Relaxed structures from a DFT study of V on Si's site at the Frank partial of vacancy type in Si (Fd-3m)

They can include metastable forms and reference structures, such as a clean host or a free molecule. Learned potentials proposed many of the starting structures, and made any amorphous part.

The defect in the dipole's cell (Si615V, net moment 1 μB), relaxed in r2SCAN:
616
Lattice="21.269 -20.057 -2.2998 19.0102 20.057 1.6686 0 0 15.3992" pbc="T T T"
Si 34.036 -6.048 -0.585
Si 34.044 -3.652 -0.604
Si 29.577 -3.124 -0.597
Si 36.28 -2.792 -0.615
Si 31.855 -7.042 -0.549
Si 22.997 -13.38 -0.362
Si 23.027 -11.027 -0.368
Si 29.71 -10.582 -0.448
Si 25.255 -10.151 -0.398
Si 25.286 -7.791 -0.399
Si 20.728 -7.3 -0.364
Si 27.467 -6.761 -0.42
Si 20.718 -4.994 -0.364
Si 27.483 -4.374 -0.394
Si 16.333 -4.174 -0.356
Si 22.915 -4.211 -0.372
Si 18.586 -1.139 -0.388
Si 18.439 -17.28 -0.331
Si 20.713 -16.524 -0.343
Si 20.741 -14.173 -0.339
Si 16.179 -13.328 -0.297
Si 16.193 -10.966 -0.294
Si 18.476 -10.345 -0.331
Si 18.49 -8.027 -0.342
Si 14.011 -6.885 -0.298
Si 14.027 -4.549 -0.34
Si 22.718 -1.934 -0.303
Si 11.752 -9.726 -0.192
Si 11.723 -7.336 -0.164
Si 24.816 -1.096 -0.211
Si 7.356 -6.059 -0.083
Si 9.661 -2.887 -0.05
Si 7.392 -3.638 -0.043
Si 2.821 -0.381 0.045
Si 24.765 1.162 0.009
Si 7.315 0.442 0.128
Si 27.043 1.407 0.068
Si 9.551 -0.345 0.238
Si 30.708 0.362 1.115
Si 32.946 -0.432 1.219
Si 30.717 -3.867 1.338
Si 32.905 -2.868 1.32
Si 13.172 -1.367 1.264
Si 39.702 -0.382 1.311
Si 37.452 0.392 1.292
Si 30.712 -6.302 1.379
Si 15.45 -1.139 1.415
Si 30.621 2.889 1.381
Si 32.886 3.648 1.377
Si 32.914 6.066 1.415
Si 26.37 -13.248 1.535
Si 26.395 -10.87 1.523
Si 28.573 -9.864 1.484
Si 28.606 -7.471 1.484
Si 24.117 -7.138 1.531
Si 24.109 -4.813 1.541
Si 19.591 -1.927 1.548
Si 15.425 1.127 1.501
Si 28.542 7.332 1.495
Si 28.515 9.724 1.523
Si 21.864 -17.287 1.579
Si 24.122 -16.486 1.569
Si 17.316 -14.129 1.618
Si 24.142 -14.122 1.56
Si 19.593 -13.425 1.59
Si 19.62 -11.086 1.589
Si 21.873 -10.315 1.561
Si 15.097 -10.108 1.639
Si 21.89 -7.983 1.557
Si 15.095 -7.761 1.622
Si 17.386 -7.251 1.586
Si 17.406 -4.953 1.571
Si 19.623 -4.232 1.563
Si 26.27 -3.815 1.56
Si 12.961 -3.656 1.586
Si 21.726 -1.143 1.619
Si 21.648 1.16 1.607
Si 17.531 1.946 1.57
Si 26.251 6.89 1.619
Si 24.074 10.981 1.615
Si 24.09 13.342 1.625
Si 12.822 -10.667 1.714
Si 17.367 4.223 1.668
Si 23.91 4.155 1.671
Si 12.779 4.423 1.731
Si 26.209 4.558 1.685
Si 19.571 4.996 1.663
Si 12.802 6.801 1.748
Si 19.545 7.3 1.668
Si 14.994 7.803 1.708
Si 21.791 7.999 1.678
Si 15.023 10.164 1.713
Si 21.803 10.327 1.663
Si 17.252 11.036 1.684
Si 17.28 13.389 1.684
Si 19.536 14.18 1.665
Si 19.564 16.532 1.672
Si 21.837 17.29 1.663
Si 8.41 -7.008 1.826
Si 10.653 -6.377 1.786
Si 10.659 -3.955 1.832
Si 25.932 -1.531 1.774
Si 10.564 10.608 1.768
Si 3.977 -3.553 1.912
Si 6.248 -2.803 1.899
Si 3.998 2.803 1.944
Si 10.695 3.152 1.928
Si 6.233 3.666 1.932
Si 6.241 6.063 1.907
Si 8.418 7.068 1.873
Si 6.198 -0.388 2.028
Si 27.58 0.133 2.029
Si 3.96 0.408 1.981
Si 23.774 1.896 1.961
Si 10.571 0.685 2.219
Si 29.646 -0.619 2.992
Si 12.613 -0.114 3.135
Si 34.042 -3.65 3.247
Si 36.278 -2.791 3.235
Si 36.308 -0.396 3.205
Si 34.067 0.399 3.165
Si 31.853 -7.037 3.301
Si 34.034 -6.045 3.266
Si 29.56 -3.108 3.252
Si 34.026 2.814 3.286
Si 36.298 3.564 3.27
Si 29.605 3.912 3.349
Si 29.71 -10.582 3.403
Si 27.468 -6.774 3.418
Si 27.488 -4.392 3.439
Si 16.438 -1.91 3.361
Si 14.24 1.584 3.437
Si 29.598 6.348 3.392
Si 31.846 6.997 3.357
Si 18.44 -17.28 3.518
Si 20.713 -16.524 3.507
Si 20.741 -14.173 3.51
Si 22.997 -13.38 3.488
Si 23.026 -11.028 3.482
Si 18.476 -10.344 3.519
Si 25.254 -10.15 3.453
Si 18.491 -8.025 3.508
Si 25.283 -7.79 3.452
Si 20.73 -7.297 3.486
Si 20.723 -4.99 3.483
Si 14.026 -4.556 3.513
Si 16.331 -4.179 3.495
Si 22.925 -4.223 3.471
Si 22.739 -1.95 3.542
Si 18.577 -1.146 3.462
Si 18.512 1.15 3.502
Si 20.649 1.906 3.534
Si 25.141 7.783 3.519
Si 25.159 10.124 3.532
Si 27.439 10.656 3.465
Si 16.179 -13.328 3.551
Si 16.194 -10.965 3.556
Si 14.01 -6.891 3.553
Si 27.296 3.662 3.603
Si 13.98 3.867 3.631
Si 20.67 4.212 3.576
Si 16.172 4.814 3.604
Si 16.162 7.141 3.625
Si 22.881 7.182 3.609
Si 18.388 7.986 3.6
Si 18.403 10.319 3.604
Si 13.882 10.886 3.644
Si 20.657 11.088 3.583
Si 13.906 13.263 3.638
Si 20.683 13.429 3.585
Si 16.135 14.133 3.613
Si 22.958 14.139 3.56
Si 16.155 16.497 3.609
Si 18.413 17.296 3.6
Si 11.753 -9.731 3.657
Si 11.72 -7.339 3.685
Si 24.756 -0.926 3.696
Si 22.922 4.861 3.66
Si 11.667 7.498 3.688
Si 11.7 9.89 3.687
Si 7.357 -6.058 3.767
Si 7.392 -3.638 3.807
Si 9.662 -2.887 3.8
Si 9.55 3.901 3.847
Si 9.559 6.334 3.798
Si 2.821 -0.381 3.895
Si 0.573 0.392 3.873
Si 26.979 1.307 3.912
Si 7.369 2.88 3.861
Si 7.315 0.442 3.978
Si 9.552 -0.345 4.087
Si 24.252 1.336 4.229
Si 30.703 0.368 4.973
Si 13.177 -1.367 5.117
Si 32.948 -0.427 5.068
Si 37.453 0.392 5.139
Si 30.709 -6.295 5.226
Si 30.712 -3.857 5.184
Si 32.903 -2.863 5.169
Si 39.702 -0.382 5.158
Si 22.017 1.165 5.249
Si 30.614 2.883 5.242
Si 32.882 3.647 5.23
Si 28.572 -9.861 5.334
Si 28.604 -7.467 5.331
Si 15.455 -1.141 5.269
Si 32.914 6.065 5.264
Si 28.541 7.323 5.346
Si 21.863 -17.287 5.429
Si 24.121 -16.486 5.419
Si 24.142 -14.122 5.41
Si 19.594 -13.423 5.44
Si 26.369 -13.247 5.385
Si 19.621 -11.084 5.439
Si 26.395 -10.869 5.373
Si 21.874 -10.312 5.411
Si 21.892 -7.979 5.407
Si 17.395 -7.241 5.435
Si 24.117 -7.129 5.384
Si 17.421 -4.942 5.419
Si 24.11 -4.802 5.394
Si 19.641 -4.218 5.41
Si 26.281 -3.822 5.375
Si 12.965 -3.655 5.437
Si 19.604 -1.91 5.394
Si 21.741 -1.129 5.439
Si 15.452 1.124 5.369
Si 17.566 1.939 5.441
Si 28.513 9.723 5.374
Si 17.317 -14.127 5.468
Si 15.106 -10.099 5.489
Si 15.104 -7.753 5.472
Si 26.023 -1.534 5.547
Si 24.031 3.856 5.526
Si 17.374 4.218 5.514
Si 26.375 4.704 5.523
Si 19.58 4.988 5.499
Si 26.213 7.001 5.467
Si 19.551 7.295 5.518
Si 21.789 8.022 5.509
Si 21.8 10.343 5.501
Si 17.252 11.037 5.534
Si 24.076 10.977 5.471
Si 24.092 13.339 5.478
Si 17.28 13.39 5.534
Si 19.536 14.18 5.514
Si 19.564 16.532 5.522
Si 21.837 17.291 5.513
Si 12.832 -10.655 5.565
Si 10.656 -6.373 5.636
V 25.943 2.401 5.648
Si 12.781 4.422 5.582
Si 12.803 6.801 5.599
Si 14.994 7.804 5.558
Si 15.023 10.164 5.563
Si 10.561 10.612 5.619
Si 8.413 -7.002 5.676
Si 10.662 -3.952 5.683
Si 6.248 -2.803 5.749
Si 8.417 7.068 5.725
Si 3.977 -3.553 5.762
Si 3.961 0.408 5.831
Si 3.997 2.803 5.794
Si 10.695 3.153 5.778
Si 6.232 3.666 5.783
Si 6.24 6.062 5.758
Si 6.2 -0.388 5.878
Si 27.643 0.15 5.892
Si 10.57 0.686 6.069
Si 29.674 -0.62 6.865
Si 12.613 -0.112 6.982
Si 34.077 0.401 7.012
Si 31.854 -7.039 7.145
Si 34.035 -6.045 7.114
Si 34.043 -3.65 7.094
Si 29.562 -3.109 7.106
Si 36.279 -2.791 7.083
Si 36.315 -0.396 7.054
Si 34.03 2.814 7.137
Si 36.3 3.565 7.119
Si 16.465 -1.892 7.21
Si 29.645 3.944 7.223
Si 31.86 7.012 7.204
Si 22.997 -13.379 7.338
Si 23.026 -11.026 7.331
Si 29.709 -10.581 7.252
Si 25.254 -10.148 7.303
Si 25.284 -7.787 7.302
Si 20.735 -7.288 7.335
Si 27.467 -6.764 7.265
Si 20.731 -4.979 7.335
Si 27.481 -4.379 7.28
Si 16.35 -4.163 7.343
Si 22.926 -4.187 7.324
Si 18.61 -1.131 7.31
Si 18.736 1.167 7.286
Si 14.24 1.583 7.282
Si 20.941 1.913 7.251
Si 29.617 6.371 7.253
Si 27.444 10.664 7.317
Si 18.44 -17.28 7.368
Si 20.714 -16.523 7.356
Si 20.741 -14.172 7.36
Si 16.184 -13.323 7.401
Si 16.199 -10.96 7.406
Si 18.48 -10.338 7.368
Si 18.497 -8.019 7.357
Si 14.02 -6.878 7.403
Si 14.042 -4.542 7.362
Si 22.76 -1.905 7.372
Si 24.711 1.275 7.436
Si 20.705 4.209 7.397
Si 16.178 4.813 7.449
Si 22.936 4.88 7.37
Si 22.899 7.198 7.404
Si 25.159 7.786 7.434
Si 18.391 7.985 7.445
Si 25.168 10.127 7.394
Si 20.659 11.087 7.431
Si 20.683 13.429 7.434
Si 22.958 14.14 7.411
Si 18.413 17.296 7.449
Si 11.761 -9.716 7.508
Si 11.731 -7.327 7.536
Si 24.843 -1.007 7.468
Si 27.346 3.713 7.49
Si 13.985 3.867 7.479
Si 16.164 7.141 7.473
Si 11.666 7.499 7.536
Si 11.7 9.89 7.535
Si 18.405 10.318 7.452
Si 13.881 10.887 7.493
Si 13.906 13.264 7.486
Si 16.135 14.134 7.462
Si 16.155 16.498 7.458
Si 7.358 -6.057 7.617
Si 9.662 -2.885 7.65
Si 9.558 6.334 7.648
Si 7.393 -3.637 7.657
Si 2.82 -0.381 7.744
Si 0.572 0.391 7.723
Si 7.368 2.88 7.711
Si 9.549 3.901 7.697
Si 7.317 0.442 7.829
Si 26.989 1.382 7.814
Si 9.555 -0.343 7.939
Si 30.733 0.373 8.834
Si 32.966 -0.428 8.914
Si 30.721 -3.873 9.027
Si 32.907 -2.864 9.017
Si 13.184 -1.363 8.96
Si 39.704 -0.384 9.01
Si 37.456 0.392 8.99
Si 30.713 -6.305 9.072
Si 15.461 -1.14 9.111
Si 30.637 2.897 9.111
Si 32.899 3.652 9.086
Si 32.92 6.071 9.115
Si 26.369 -13.247 9.235
Si 26.395 -10.869 9.222
Si 28.571 -9.859 9.183
Si 28.603 -7.465 9.178
Si 24.119 -7.121 9.232
Si 24.114 -4.792 9.242
Si 26.292 -3.818 9.232
Si 19.62 -1.913 9.246
Si 15.515 1.125 9.169
Si 17.649 1.934 9.211
Si 28.557 7.348 9.198
Si 28.524 9.737 9.223
Si 21.863 -17.287 9.279
Si 24.122 -16.486 9.269
Si 17.319 -14.126 9.318
Si 24.142 -14.122 9.259
Si 19.596 -13.421 9.29
Si 19.623 -11.082 9.288
Si 21.876 -10.309 9.26
Si 15.109 -10.095 9.339
Si 21.894 -7.975 9.256
Si 15.107 -7.749 9.322
Si 17.397 -7.239 9.285
Si 17.421 -4.94 9.27
Si 19.638 -4.219 9.263
Si 12.968 -3.651 9.285
Si 21.761 -1.134 9.302
Si 21.759 1.168 9.311
Si 17.389 4.207 9.349
Si 19.592 4.977 9.33
Si 26.27 6.906 9.336
Si 21.801 8 9.339
Si 21.807 10.328 9.34
Si 24.078 10.981 9.325
Si 24.092 13.342 9.329
Si 12.836 -10.648 9.415
Si 26.038 -1.525 9.399
Si 23.936 4.183 9.366
Si 12.781 4.424 9.428
Si 26.236 4.575 9.394
Si 12.803 6.802 9.446
Si 19.561 7.287 9.355
Si 14.995 7.804 9.404
Si 15.023 10.164 9.411
Si 17.252 11.037 9.381
Si 17.28 13.39 9.382
Si 19.536 14.18 9.363
Si 19.564 16.532 9.371
Si 21.837 17.291 9.362
Si 8.415 -7 9.525
Si 10.659 -6.369 9.486
Si 10.664 -3.949 9.531
Si 23.904 1.915 9.484
Si 10.561 10.611 9.465
Si 3.976 -3.553 9.612
Si 6.247 -2.803 9.599
Si 3.997 2.803 9.643
Si 10.696 3.155 9.627
Si 6.232 3.667 9.633
Si 6.24 6.063 9.607
Si 8.416 7.069 9.574
Si 6.197 -0.388 9.727
Si 3.959 0.408 9.68
Si 27.687 0.141 9.774
Si 10.579 0.687 9.92
Si 29.715 -0.673 10.696
Si 12.634 -0.096 10.819
Si 34.043 -3.651 10.945
Si 36.279 -2.792 10.934
Si 36.318 -0.397 10.905
Si 34.082 0.401 10.864
Si 31.854 -7.041 10.997
Si 34.035 -6.046 10.965
Si 29.588 -3.135 10.955
Si 34.038 2.816 10.992
Si 36.306 3.566 10.972
Si 29.708 -10.576 11.103
Si 27.469 -6.767 11.117
Si 27.493 -4.384 11.133
Si 16.454 -1.899 11.059
Si 14.284 1.587 11.09
Si 29.622 3.974 11.06
Si 29.626 6.392 11.1
Si 31.869 7.02 11.057
Si 18.444 -17.28 11.22
Si 20.716 -16.523 11.207
Si 20.741 -14.172 11.21
Si 22.997 -13.379 11.187
Si 23.027 -11.026 11.181
Si 18.479 -10.34 11.218
Si 25.254 -10.147 11.152
Si 18.495 -8.021 11.208
Si 25.284 -7.785 11.15
Si 20.734 -7.293 11.186
Si 20.726 -4.986 11.187
Si 14.035 -4.547 11.211
Si 16.34 -4.169 11.193
Si 22.924 -4.204 11.178
Si 22.752 -1.924 11.239
Si 18.596 -1.135 11.157
Si 18.566 1.165 11.192
Si 20.709 1.934 11.224
Si 25.172 10.118 11.24
Si 27.446 10.668 11.166
Si 16.184 -13.324 11.252
Si 16.198 -10.961 11.256
Si 14.017 -6.882 11.252
Si 24.856 -1.09 11.343
Si 27.32 3.682 11.312
Si 13.994 3.865 11.317
Si 20.658 4.237 11.273
Si 16.184 4.809 11.285
Si 22.873 4.956 11.291
Si 16.169 7.137 11.313
Si 22.888 7.252 11.282
Si 25.173 7.775 11.257
Si 18.395 7.981 11.286
Si 18.407 10.315 11.296
Si 13.882 10.886 11.342
Si 20.662 11.08 11.272
Si 13.906 13.263 11.336
Si 20.685 13.423 11.279
Si 16.135 14.133 11.311
Si 22.958 14.14 11.261
Si 16.155 16.497 11.307
Si 18.414 17.294 11.3
Si 11.758 -9.718 11.358
Si 11.728 -7.329 11.385
Si 11.666 7.5 11.384
Si 11.7 9.891 11.384
Si 7.359 -6.056 11.467
Si 7.393 -3.637 11.506
Si 9.662 -2.886 11.498
Si 24.836 1.173 11.479
Si 9.549 3.902 11.546
Si 9.558 6.335 11.498
Si 2.82 -0.381 11.594
Si 0.571 0.392 11.574
Si 27.112 1.396 11.635
Si 7.369 2.88 11.56
Si 7.316 0.442 11.675
Si 9.553 -0.346 11.783
Si 30.731 0.364 12.665
Si 13.181 -1.357 12.804
Si 32.964 -0.428 12.765
Si 37.453 0.392 12.843
Si 30.715 -6.309 12.928
Si 30.726 -3.881 12.887
Si 32.908 -2.865 12.869
Si 39.702 -0.384 12.86
Si 30.616 2.902 12.941
Si 32.886 3.652 12.93
Si 28.57 -9.856 13.036
Si 28.601 -7.46 13.035
Si 15.459 -1.137 12.965
Si 15.438 1.129 13.049
Si 32.921 6.071 12.965
Si 28.55 7.348 13.047
Si 21.865 -17.288 13.129
Si 24.122 -16.486 13.119
Si 24.142 -14.122 13.109
Si 19.594 -13.423 13.14
Si 26.37 -13.247 13.084
Si 19.621 -11.084 13.139
Si 26.395 -10.869 13.071
Si 21.875 -10.312 13.111
Si 21.893 -7.98 13.107
Si 17.391 -7.245 13.135
Si 24.118 -7.128 13.084
Si 17.412 -4.947 13.12
Si 24.113 -4.8 13.096
Si 19.629 -4.226 13.113
Si 26.298 -3.839 13.09
Si 12.963 -3.648 13.13
Si 19.597 -1.92 13.095
Si 17.544 1.948 13.111
Si 28.521 9.736 13.073
Si 17.317 -14.127 13.169
Si 15.104 -10.1 13.189
Si 15.102 -7.755 13.172
Si 21.737 -1.146 13.156
Si 21.699 1.154 13.173
Si 17.362 4.225 13.211
Si 23.94 4.181 13.223
Si 26.242 4.573 13.229
Si 19.559 5.003 13.199
Si 26.261 6.905 13.176
Si 19.547 7.308 13.214
Si 14.998 7.799 13.249
Si 21.785 8.034 13.208
Si 21.8 10.351 13.201
Si 17.255 11.032 13.229
Si 24.079 10.978 13.171
Si 24.094 13.34 13.177
Si 17.281 13.386 13.231
Si 19.539 14.172 13.213
Si 19.565 16.526 13.221
Si 21.836 17.291 13.212
Si 12.831 -10.654 13.264
Si 10.657 -6.372 13.336
Si 26.047 -1.554 13.282
Si 12.787 4.417 13.271
Si 12.805 6.797 13.292
Si 15.025 10.16 13.258
Si 10.562 10.61 13.316
Si 8.413 -7.003 13.376
Si 10.661 -3.95 13.381
Si 6.248 -2.804 13.448
Si 23.833 1.916 13.402
Si 8.416 7.071 13.425
Si 3.976 -3.552 13.461
Si 3.961 0.408 13.53
Si 3.997 2.803 13.493
Si 10.698 3.15 13.474
Si 6.233 3.666 13.482
Si 6.241 6.063 13.457
Si 6.2 -0.388 13.576
Si 27.658 0.146 13.62
Si 10.565 0.682 13.765
Si 29.697 -0.657 14.529
Si 12.605 -0.118 14.676
Si 34.071 0.399 14.718
Si 36.311 -0.397 14.757
Si 34.031 2.815 14.836
Si 36.301 3.565 14.819
Si 16.446 -1.905 14.912
Si 29.611 3.961 14.908
Si 29.618 6.381 14.945
Si 31.862 7.013 14.906
Si 18.529 1.16 15.045
Si 14.222 1.585 14.97
Si 27.443 10.664 15.016
Si 20.664 1.935 15.072
Si 20.645 4.239 15.121
Si 22.862 4.954 15.141
Si 22.881 7.25 15.134
Si 25.167 7.769 15.102
Si 18.386 7.988 15.146
Si 25.169 10.114 15.088
Si 20.66 11.08 15.138
Si 20.684 13.423 15.138
Si 22.957 14.141 15.109
Si 18.414 17.294 15.149
Si 27.304 3.686 15.163
Si 13.979 3.87 15.178
Si 16.171 4.817 15.152
Si 16.16 7.143 15.171
Si 11.67 7.496 15.233
Si 11.701 9.888 15.233
Si 18.403 10.32 15.153
Si 13.884 10.883 15.191
Si 13.907 13.261 15.185
Si 16.136 14.13 15.16
Si 16.155 16.495 15.157
Si 9.56 6.333 15.346
Si 0.572 0.391 15.423
Si 7.37 2.88 15.409
Si 9.552 3.899 15.394
